First-principles data

In-Ga-Zn oxide (amorphous, 2:3:1 metal atomic ratio), O atom (bonded to 2 In, 1 Ga and 1 Zn at 1.86 to 2.45 Å), pristine, quenched model 8
functional: HSE06 on r2SCAN geometries
remark: such values missed their lab check; a learned potential made the glass
¹⁷O quadrupolar coupling constant C_Q: -1.29 MHz

amorphous-phase In₂O₃, O atom (bonded to 4 In; 3.55 Å from the defect) at an O vacancy holding two H (charge +2; as one H on metal and a hydroxyl; the missing O was bonded to 4 In; nearest metals In at 2.1 Å, In at 2.1 Å, In at 2.4 Å, In at 2.6 Å and In at 3.5 Å)
functional: DFT-r2SCAN
remark: such values missed their lab check; a learned potential made the glass
¹⁷O quadrupolar coupling constant C_Q: 1.90 MHz
η_Q: 0.83

amorphous In-Ga-Zn oxide (In:Ga:Zn = 2:1:3), O atom (bonded to 1 In and 2 Zn; 2.98 Å from the defect) at an O vacancy holding one H (charge -1; as H on metal; the missing O was bonded to 1 In and 3 Zn; nearest metals Zn at 2.0 Å, Zn at 2.2 Å, In at 2.2 Å, Zn at 2.4 Å and Zn at 3.2 Å)
functional: DFT-r2SCAN
remark: such values missed their lab check; a learned potential made the glass; it may ionize in a larger cell; metals trap two of the electrons, and in HSE06 such forms are almost never as stable as charge +1; the sign means little, as η is near 1
¹⁷O quadrupolar coupling constant C_Q: -3.54 MHz
η_Q: 0.96

amorphous In-Ga-Zn oxide (In:Ga:Zn = 10:1:1), O atom (bonded to 2 In, 1 Ga and 1 Zn; 3.24 Å from the defect) at interstitial H (charge -1; as a hydroxyl; nearest metals In at 2.5 Å, In at 2.6 Å, In at 2.7 Å, In at 2.7 Å and In at 3.0 Å)
functional: DFT-r2SCAN
remark: such values missed their lab check; a learned potential made the glass; it may ionize in a larger cell; metals trap two of the electrons, and in HSE06 such forms are almost never as stable as charge +1; includes a lasting rearrangement of the glass
¹⁷O quadrupolar coupling constant C_Q: -0.99 MHz
η_Q: 0.76

amorphous-phase Ga₂O₃, O atom (bonded to 3 Ga; 3.68 Å from the defect) at an O vacancy (charge +2; the missing O was bonded to 3 Ga; nearest metals Ga at 1.6 Å, Ga at 2.1 Å, Ga at 2.2 Å, Ga at 3.1 Å and Ga at 3.3 Å)
functional: LAK on r2SCAN geometries
remark: such values missed their lab check; a learned potential made the glass; includes a lasting rearrangement of the glass
¹⁷O quadrupolar coupling constant C_Q: 5.91 MHz

In-Ga-Zn oxide (amorphous, 3:2:1 metal atomic ratio), O atom (bonded to 1 In and 3 Zn at 1.93 to 2.08 Å), pristine, quenched model 3
functional: DFT-r2SCAN
remark: such values missed their lab check; a learned potential made the glass; the sign means little, as η is near 1
¹⁷O quadrupolar coupling constant C_Q: -2.51 MHz
η_Q: 0.99

amorphous In-Zn-O with In:Zn = 1:5, O atom (bonded to 1 In and 2 Zn; 2.54 Å from the defect) at interstitial H (charge -1; as H on metal; nearest metals In at 1.8 Å, Zn at 1.8 Å, Zn at 2.8 Å, Zn at 2.9 Å and Zn at 3.0 Å)
functional: LAK on r2SCAN geometries
remark: such values missed their lab check; a learned potential made the glass; usually not the lowest form at this charge
¹⁷O quadrupolar coupling constant C_Q: 2.76 MHz

In-Ga-Zn oxide (amorphous, 5:1:6 metal atomic ratio), O atom (bonded to 1 In, 1 Ga and 1 Zn; 2.75 Å from the defect) at interstitial H (charge -1; as a hydroxyl; nearest metals Zn at 2.5 Å, Zn at 2.6 Å, Ga at 2.7 Å, In at 2.7 Å and In at 2.8 Å)
functional: LAK on r2SCAN geometries
remark: such values missed their lab check; a learned potential made the glass; it may ionize in a larger cell; metals trap two of the electrons, and in HSE06 such forms are almost never as stable as charge +1; includes a lasting rearrangement of the glass
¹⁷O quadrupolar coupling constant C_Q: 3.33 MHz

amorphous Ga-Zn oxide (Ga:Zn = 5:1), O atom (bonded to 3 Ga at 1.83 to 1.90 Å), defect-free, quenched sample 4
functional: HSE06 on r2SCAN geometries
remark: such values missed their lab check; a learned potential made the glass
¹⁷O quadrupolar coupling constant C_Q: 5.81 MHz

amorphous In-Ga-Zn oxide (In:Ga:Zn = 1:3:2), O atom (bonded to 2 In and 2 Ga; 2.14 Å from the defect) at an O vacancy (charge +2; the missing O was bonded to 1 In, 1 Ga and 2 Zn; nearest metals Ga at 1.9 Å, Zn at 2.3 Å, Zn at 2.3 Å, In at 2.8 Å and Zn at 3.4 Å)
functional: HSE06 on r2SCAN geometries
remark: such values missed their lab check; a learned potential made the glass
¹⁷O quadrupolar coupling constant C_Q: -2.55 MHz

amorphous Ga-Zn-O with Ga:Zn = 2:1, O atom (bonded to 2 Ga and 1 Zn at 1.81 to 2.09 Å), pristine, quenched model 3
functional: HSE06 on r2SCAN geometries
remark: such values missed their lab check; a learned potential made the glass
¹⁷O quadrupolar coupling constant C_Q: 6.05 MHz

amorphous In-Ga oxide (In:Ga = 2:1), O atom (bonded to 2 In and 1 Ga; 2.59 Å from the defect) at an O vacancy (charge 0; the missing O was bonded to 4 In; nearest metals In at 1.8 Å, In at 1.9 Å, In at 2.4 Å, In at 2.5 Å and Ga at 3.5 Å)
functional: HSE06 on r2SCAN geometries
remark: such values missed their lab check; a learned potential made the glass
¹⁷O quadrupolar coupling constant C_Q: 6.30 MHz

In-Ga-Zn oxide (amorphous, 1:2:1 metal atomic ratio), O atom (of a hydroxyl; neighbours Ga at 1.95 Å (which has 5 O), Zn at 1.97 Å (4 O); H at 0.990 Å; 0.99 Å from the defect) at interstitial H (charge +1; as a hydroxyl; nearest metals Zn at 2.2 Å, Zn at 2.6 Å, Ga at 2.7 Å, Ga at 2.8 Å and In at 2.9 Å)
functional: LAK on r2SCAN geometries
remark: such values missed their lab check; a learned potential made the glass
¹⁷O quadrupolar coupling constant C_Q: -6.17 MHz
η_Q: 0.59

In-Ga-Zn oxide (amorphous, 1:4:1 metal atomic ratio), O atom (bonded to 2 In and 1 Ga at 1.84 to 2.33 Å), pristine, quenched model 5
functional: DFT-r2SCAN
remark: such values missed their lab check; a learned potential made the glass
¹⁷O quadrupolar coupling constant C_Q: 4.68 MHz
η_Q: 0.68

amorphous Ga-Zn-O with Ga:Zn = 1:2, O atom (bonded to 2 Ga and 2 Zn; 2.85 Å from the defect) at an O vacancy holding two H (charge +2; as one H on metal and a hydroxyl; the missing O was bonded to 2 Ga and 1 Zn; nearest metals Ga at 1.9 Å, Ga at 1.9 Å, Ga at 2.9 Å, Zn at 3.0 Å and Zn at 3.3 Å)
functional: LAK on r2SCAN geometries
remark: such values missed their lab check; a learned potential made the glass
¹⁷O quadrupolar coupling constant C_Q: -1.62 MHz

amorphous In-Zn oxide (In:Zn = 2:1), O atom (bonded to 3 In at 2.13 to 2.18 Å), defect-free, quenched sample 3
functional: DFT-r2SCAN
remark: such values missed their lab check; a learned potential made the glass
¹⁷O quadrupolar coupling constant C_Q: 3.36 MHz
η_Q: 0.79

amorphous InGaZnO4 of low density (4.75 g/cm³), O atom (bonded to 2 In, 1 Ga and 1 Zn; to 1 In, 1 Ga and 1 Zn without the defect; 3.23 Å from the defect) at an O vacancy (charge 0; the missing O was bonded to 2 In and 1 Ga; nearest metals Ga at 1.4 Å, In at 2.0 Å, In at 2.0 Å, Ga at 3.1 Å and Zn at 3.1 Å)
functional: HSE06 on r2SCAN geometries
remark: such values missed their lab check; a learned potential made the glass
¹⁷O quadrupolar coupling constant C_Q: 3.81 MHz

amorphous In-Ga-O with In:Ga = 1:2, O atom (bonded to 1 In and 2 Ga; 3.42 Å from the defect) at interstitial H (charge -1; as a hydroxyl; nearest metals Ga at 2.4 Å, In at 2.8 Å, Ga at 2.9 Å, Ga at 3.1 Å and Ga at 3.4 Å)
functional: LAK on r2SCAN geometries
remark: such values missed their lab check; a learned potential made the glass; metals trap two of the electrons, and in HSE06 such forms are almost never as stable as charge +1
¹⁷O quadrupolar coupling constant C_Q: 5.41 MHz

amorphous In-Ga-O with In:Ga = 1:5, O atom (bonded to 3 Ga at 1.83 to 1.89 Å), pristine, quenched model 4
functional: DFT-r2SCAN
remark: such values missed their lab check; a learned potential made the glass
¹⁷O quadrupolar coupling constant C_Q: 6.48 MHz
η_Q: 0.40

amorphous In-Ga-Zn oxide (In:Ga:Zn = 1:1:4), O atom (bonded to 1 In and 3 Zn; 3.31 Å from the defect) at an O vacancy (charge +2; the missing O was bonded to 1 In and 3 Zn; nearest metals Zn at 1.8 Å, Zn at 2.0 Å, Zn at 2.2 Å, In at 2.4 Å and Ga at 3.5 Å)
functional: HSE06 on r2SCAN geometries
remark: such values missed their lab check; a learned potential made the glass; the sign means little, as η is near 1
¹⁷O quadrupolar coupling constant C_Q: -1.87 MHz

amorphous In-Ga-Zn oxide (In:Ga:Zn = 4:1:1), O atom (bonded to 3 In and 1 Zn at 1.94 to 2.43 Å), defect-free, quenched sample 6
functional: DFT-r2SCAN
remark: such values missed their lab check; a learned potential made the glass
¹⁷O quadrupolar coupling constant C_Q: 5.19 MHz
η_Q: 0.16

amorphous In-Ga-Zn oxide (In:Ga:Zn = 1:3:6), O atom (bonded to 2 In, 1 Ga and 1 Zn; 2.68 Å from the defect) at an O vacancy holding two H (charge 0; as two H on metals; the missing O was bonded to 3 In and 1 Zn; nearest metals Zn at 2.3 Å, In at 2.3 Å, In at 2.4 Å, In at 2.5 Å and In at 3.0 Å)
functional: DFT-r2SCAN
remark: such values missed their lab check; a learned potential made the glass
¹⁷O quadrupolar coupling constant C_Q: 2.79 MHz
η_Q: 0.18

amorphous In-Ga-O with In:Ga = 3:1, O atom (bonded to 1 In and 2 Ga; to 2 In and 2 Ga without the defect; 2.62 Å from the defect) at interstitial H (charge +1; as a hydroxyl; nearest metals Ga at 2.5 Å, In at 2.5 Å, Ga at 2.7 Å, In at 2.7 Å and Ga at 3.0 Å)
functional: DFT-r2SCAN
remark: such values missed their lab check; a learned potential made the glass; includes a lasting rearrangement of the glass
¹⁷O quadrupolar coupling constant C_Q: 4.18 MHz
η_Q: 0.34

amorphous Ga-Zn-O with Ga:Zn = 1:1, O atom (bonded to 2 Ga and 1 Zn; 3.02 Å from the defect) at an O vacancy with one H 2.2 Å away (charge -1; as H on metal; the missing O was bonded to 2 Ga and 2 Zn; the metals nearest to the vacant site are Ga at 1.4 Å, Ga at 1.6 Å, Zn at 2.1 Å, Zn at 2.6 Å and Zn at 2.7 Å)
functional: HSE06 on r2SCAN geometries
remark: such values missed their lab check; a learned potential made the glass; metals trap two of the electrons
¹⁷O quadrupolar coupling constant C_Q: 5.71 MHz

In-Ga-Zn oxide (amorphous, 2:1:2 metal atomic ratio), O atom (bonded to 1 In, 1 Ga and 1 Zn at 1.88 to 2.03 Å), pristine, quenched model 6
functional: DFT-r2SCAN
remark: such values missed their lab check; a learned potential made the glass
¹⁷O quadrupolar coupling constant C_Q: 6.26 MHz
η_Q: 0.47

amorphous Ga-Zn oxide (Ga:Zn = 1:5), O atom (bonded to 1 Ga and 2 Zn at 1.82 to 1.97 Å) (the higher in coupling of 2 such), defect-free, quenched sample 4
functional: HSE06 on r2SCAN geometries
remark: such values missed their lab check; a learned potential made the glass
¹⁷O quadrupolar coupling constant C_Q: 5.88 MHz

amorphous In-Zn-O with In:Zn = 5:1, O atom (bonded to 4 In; 2.76 Å from the defect) at interstitial H (charge +1; as a hydroxyl; nearest metals Zn at 2.3 Å, Zn at 2.3 Å, In at 2.5 Å, In at 2.6 Å and In at 2.7 Å)
functional: DFT-r2SCAN
remark: such values missed their lab check; a learned potential made the glass; the sign means little, as η is near 1
¹⁷O quadrupolar coupling constant C_Q: -2.56 MHz
η_Q: 0.93

amorphous In-Zn oxide (In:Zn = 1:1), O atom (bonded to 2 In and 2 Zn; 2.59 Å from the defect) at interstitial H (charge -1; as H on metal; nearest metals Zn at 1.7 Å, Zn at 1.7 Å, Zn at 2.1 Å, In at 3.4 Å and Zn at 3.5 Å)
functional: LAK on r2SCAN geometries
remark: such values missed their lab check; a learned potential made the glass; usually not the lowest form at this charge; includes a lasting rearrangement of the glass
¹⁷O quadrupolar coupling constant C_Q: -3.21 MHz

In-Ga-Zn oxide (amorphous, 5:1:3 metal atomic ratio), O atom (bonded to 2 In, 1 Ga and 1 Zn; 3.10 Å from the defect) at an O vacancy with one H 3.8 Å away (charge -1; as H on metal; the missing O was bonded to 1 Ga and 2 Zn; the metals nearest to the vacant site are In at 1.6 Å, In at 1.8 Å, Zn at 1.9 Å, Zn at 3.5 Å and In at 3.6 Å)
functional: LAK on r2SCAN geometries
remark: such values missed their lab check; a learned potential made the glass; it may ionize in a larger cell; metals trap two of the electrons, and in HSE06 such forms are almost never as stable as charge +1
¹⁷O quadrupolar coupling constant C_Q: 1.87 MHz

amorphous In-Ga-O with In:Ga = 1:1, O atom (bonded to 4 In; 2.73 Å from the defect) at an O vacancy with one H 2.5 Å away (charge -1; as H on metal; the missing O was bonded to 3 In; the metals nearest to the vacant site are In at 1.6 Å, In at 1.9 Å, In at 2.2 Å, Ga at 3.2 Å and In at 3.5 Å)
functional: HSE06 on r2SCAN geometries
remark: such values missed their lab check; a learned potential made the glass; metals trap two of the electrons, and in HSE06 such forms are almost never as stable as charge +1
¹⁷O quadrupolar coupling constant C_Q: -2.93 MHz

In-Ga-Zn oxide (amorphous, 2:1:1 metal atomic ratio), O atom (bonded to 2 In, 1 Ga and 1 Zn; 2.86 Å from the defect) at an O vacancy (charge 0; the missing O was bonded to 1 In and 2 Ga; nearest metals Ga at 1.1 Å, Ga at 1.7 Å, In at 2.6 Å, In at 3.0 Å and Zn at 3.3 Å)
functional: DFT-r2SCAN
remark: such values missed their lab check; a learned potential made the glass; the sign means little, as η is near 1
¹⁷O quadrupolar coupling constant C_Q: 1.48 MHz
η_Q: 0.96

In-Ga-Zn oxide (amorphous, 3:1:2 metal atomic ratio), O atom (bonded to 2 In and 1 Zn; 3.12 Å from the defect) at an O vacancy holding two H (charge +2; as one H on metal and a hydroxyl; the missing O was bonded to 4 In; nearest metals In at 2.1 Å, In at 2.3 Å, In at 2.3 Å, In at 2.6 Å and Ga at 3.5 Å)
functional: LAK on r2SCAN geometries
remark: such values missed their lab check; a learned potential made the glass
¹⁷O quadrupolar coupling constant C_Q: 4.40 MHz